First-principles data

interstitial oxygen near the SiO₂/Si(111) heterointerface, depth 0.5 Å in Si (interface 2), bonded to 2 Si in charge state 0 and to 2 Si in charge state -2 by HISS (remark: one site in one model; shallow levels aren't counted) -> stable charge across the gap of Si 0.00 e
(V_O + S) complex near the interface of a HfO₂/SiO₂ stack on a Si(001) substrate, 0.1 Å from the upper (001) face of Si, interface 1, into amorphous SiO₂ by HISS (remark: one site in one model; shallow levels aren't counted; includes a wider rearrangement of the stack) -> stable charge across the gap of Si 0.00 e